Calculated properties

HISS run on O3SrTc (space group C2/m) finished: calculated band gap = 2.19 eV
DFT-HSE06 run on MnPSe4 (space group C2/m), sheet, 2L finished: calculated band gap = 0.00 eV
DFT-PBEsol run on Co3Cr (space group Pm-3m), (111) slab, t_film = 8.0 Å (remark: doubtful) finished: calculated band gap = 0.00 eV
DFT-HSE06 run on Mg3Gd2Ni2 (space group Cmmm), (110) surface, 11.4 Å film finished: calculated band gap = 0.00 eV
GW (G0W0 from PBEsol) run on Hf3TiNi4Si4 (space group P-43m) finished: calculated band gap = 1.13 eV
DFT-PBEsol run on Co2NiW (space group I4/mmm), (100) slab, t_film = 7.2 Å finished: calculated band gap = 0.00 eV
DFT (LDA) run on θ-Al2O3 (space group C2/m) finished: calculated band gap = 4.57 eV [expt.: band gap 7.4 eV (θ)]
DFT-HSE06 run on Gd2S3-type Y2O3 (space group Pnma), (001) surface, 6.4 Å film finished: calculated band gap = 5.01 eV [expt.: bulk Y2O3 (Ia-3): band gap 5.5 eV]
HSE06+D3(BJ) run on Hf2Se10Sn3 (space group C2/m), sheet, 2L (remark: doubtful) finished: calculated band gap = 0.39 eV
r2SCAN+rVV10 run on NbNi2Si4Ta3 (space group Cm) finished: calculated band gap = 0.00 eV
v2-sregTM run on BiCuYb (space group P63mc), (10-10) slab, t_film = 15.9 Å (remark: 4f levels left out) finished: calculated band gap = 0.00 eV
v2-sregTM run on CHfN2Nb2 (space group I4mm), (110) slab, t_film = 4.4 Å finished: calculated band gap = 0.00 eV
HSE06+D3 run on CuAlTe2 (space group Pm), sheet, 3 layers finished: calculated band gap = 1.60 eV [expt.: bulk CuAlTe2 (I-42d): band gap 2.06 eV]
HSE12s run on GaNbZr (space group I4/mmm), (100) slab, t_film = 7.6 Å finished: calculated band gap = 0.00 eV
DFT-HSE06 run on Au2Cu2Sn3Bi (space group P3m1), (11-20) surface, 10.7 Å film finished: calculated band gap = 0.00 eV
DFT-HSE06 run on CaO2Sr (space group P4/mmm), (110) slab, t_film = 17.4 Å finished: calculated band gap = 3.67 eV
DFT-HSE06 run on BaPt4Si4 (space group I4/m), (001) slab, t_film = 9.2 Å finished: calculated band gap = 0.00 eV
DFT-PBEsol run on NiPd5 (space group P4/mmm), (101) slab, t_film = 7.9 Å finished: calculated band gap = 0.00 eV
DFT-r2SCAN run on Ca3InN3 (space group P63/m), (0001) slab, t_film = 10.0 Å finished: calculated band gap = 1.17 eV
EV93 run on HgSSe3Zn3 (space group Cm), (010) slab, t_film = 6.0 Å finished: calculated band gap = 1.83 eV
DFT-PBEsol run on Ag2F6GaPd (space group P-1), (110) slab, t_film = 9.7 Å finished: calculated band gap = 0.00 eV
DFT-HSE06 run on Ba2MgAsSb, (100) film, about 10 Å thick (on the ordered crystal's own axes), with Sr for the outermost Ba finished: calculated band gap = 1.28 eV
B3PW91 run on CdZn2S3 (space group Cm) finished: calculated band gap = 3.02 eV
BLYP run on D022 Pd3V (remark: not the ground state) finished: calculated band gap = 0.00 eV
DFT-r2SCAN run on AgCa4CuN2 (space group Amm2) finished: calculated band gap = 0.00 eV
DFT-r2SCAN run on Sc2Sb (space group P4/nmm), (101) surface, 7.3 Å film finished: calculated band gap = 0.00 eV
DFT-r2SCAN run on Al4AuBa2Pt, (010) film, film thickness ~8 Å, plane indexed on the ordered lattice, Sn replacing the outermost Al atoms finished: calculated band gap = 0.00 eV
DFT-HSE06 run on BaFeRhAs2 (space group I-4m2), (100) surface, 7.9 Å film finished: calculated band gap = 0.00 eV
sX-LDA run on Pt2S2Se4Zr (space group Cm) finished: calculated band gap = 0.85 eV
HSEsol run on Mg2Zn3STe4 (space group R3m), (11-20) surface, 4.3 Å film finished: calculated band gap = 3.38 eV
HSE12 run on Bi2Cs2Pd (space group Cmcm), (010) slab, t_film = 7.6 Å finished: calculated band gap = 1.17 eV
DFT (LDA) run on AlIn2NP2 (space group Imm2), (010) slab, t_film = 9.8 Å (remark: doubtful: the gap is so narrow that the bands may be crossed or inverted) finished: calculated band gap = 0.04 eV